{"formula": "KNaPrNbO5", "sg": "P4/nmm", "xc": "r2SCAN", "electron Fröhlich parameter αe": 3.52, "electron polaron stabilization energy [meV]": 189, "electron polaron effective mass [mₑ]": 1.9, "hole Fröhlich coupling constant": 6.28, "averaged LO-phonon energy ELO [meV]": 51}
{"formula": "C40 CrSi2", "sg": "P6222", "xc": "r2SCAN", "√⟨u²⟩ per Cartesian component for Cr at 298 K [Å]": 0.048, "√⟨u²⟩ per Cartesian component for Si at 298 K [Å]": 0.059}
{"formula": "CoZrBr₆", "sg": "C2/c", "xc": "r2SCAN+U+rVV10", "remark": "without LO-TO splitting", "highest optical phonon frequency at Γ [cm^-1]": 270}
{"formula": "Zn₄Se₃S", "sg": "P4̄3m", "case": "Se 3d, reference: 2H-NbSe2, in space group 194", "xc": "r2SCAN", "EB referred to the valence-band maximum (VBM) [eV]": 53.39, "binding energy shift ΔEB [eV]": 0.29, "initial-state component of the XPS chemical shift [eV]": -0.53, "core-hole screening contribution to the binding energy shift [eV]": 0.82}